{"formula": "LiLa4NiO8", "sg": "Cmmm", "xc": "r²SCAN+U", "total magnetic moment per atom [μ_B/atom]": 0.00}
{"formula": "Ca2MgFeSi4O12", "sg": "C2", "xc": "r²SCAN+U", "total magnetic moment per atom [μ_B/atom]": 0.00}
{"formula": "Rb2Cu(H2P2O7)2·2H2O", "sg": "P-1", "xc": "r2SCAN", "total magnetic moment per atom [μ_B/atom]": 0.03}
{"formula": "BaSrMnWO6", "sg": "F-43m", "xc": "r²SCAN+U", "total magnetic moment per atom [μ_B/atom]": 0.00}
{"formula": "Ba2Mn(PO4)2", "sg": "P2_1/c", "xc": "r²SCAN+U", "total magnetic moment per atom [μ_B/atom]": 0.00}
{"formula": "RbCeSe2 (rubidium cerium selenide)", "sg": "R-3m", "xc": "r²SCAN+rVV10", "total magnetic moment per atom [μ_B/atom]": 0.00}
{"formula": "YCrSbO6", "sg": "P-31c", "xc": "r²SCAN+U", "total magnetic moment per atom [μ_B/atom]": 0.22}
{"formula": "Ba3MgRhO6 (barium magnesium rhodium oxide)", "sg": "R-3c", "xc": "r2SCAN", "total magnetic moment per atom [μ_B/atom]": 0.09}